Crystal; Space group; System; Method; Remark; Result
NaAgZr2F11; P-1; -; r2SCAN; -; "11 component of the elastic stiffness tensor in Voigt notation 30.5 GPa; 12 component of the elastic stiffness tensor in Voigt notation 17.5 GPa; 13 component of the elastic stiffness tensor in Voigt notation 20.4 GPa; 22 component of the elastic stiffness tensor in Voigt notation 46.6 GPa; 23 component of the elastic stiffness tensor in Voigt notation 33.0 GPa; 33 component of the elastic stiffness tensor in Voigt notation 118 GPa"
Cs2Ag2UTe4; C2/m; -; r²SCAN+rVV10; -; volume 35.1 Å³ per atom
ErHg2; P6/mmm; -; r2SCAN; 4f moments left out; "normalized volume derivative of the magnetic moment, (V/M)(dM/dV) -0.83; modulus of hydrostatic compression 74.4 GPa"
Mg3TaRh4; R-3m; -; r2SCAN; -; "5d-projected electron count per Ta site in the occupied bands 3.7; occupied Ta 5d band centre relative to EF -3.44 eV; 4d-projected electron count per Rh site in the occupied bands 8.6; occupied Rh 4d band centre relative to EF -2.59 eV"
La3Ni4P4O2; I4/mmm; -; r2SCAN; -; "450 nm reflectance 32 %; 550 nm reflectance 30 %; 633 nm reflectance 40 %; 650 nm reflectance 43 %"
Pt2RhAl; Fmmm; -; r2SCAN; metallic, and in good metals electrons carry most of the heat; "Pugh's ductility index (B/G) 3.70; longitudinal sound velocity vL 4.64 km s⁻¹; shear sound velocity 2.07 km s⁻¹; average speed of sound 2.33 km s⁻¹; ΘD 286 K; amorphous limit of the lattice thermal conductivity 0.83 W/mK"
Ti6MoFe5; Cmmm; -; r2SCAN; -; formation energy from the elements -0.16 eV atom⁻¹
SrSn3Se4; Cmmm; 119Sn Mössbauer spectrum; r²SCAN+rVV10; -; average Mössbauer isomer shift (IS) referenced to CaSnO3 or SnO2 3.82 mm/s
Ti4GaSb; P4/mcc; -; r2SCAN; -; density of states at the Fermi energy including spin-orbit interaction 0.55 per eV per atom
SrGa2As2; P63/mmc; -; r2SCAN; -; formation energy from the elements -0.78 eV atom⁻¹
HoCu4Au; F-43m; -; r2SCAN; -; density of states at the Fermi energy including spin-orbit interaction 0.54 per eV per atom
Ba2InSb2; Cmc21; -; r²SCAN+rVV10; -; "abs. cross section per particle volume (small sphere in water, 400–700 nm) 10 μm²/μm³; abs. cross section per particle volume (small sphere in water, 700–1350 nm) 4.7 μm²/μm³"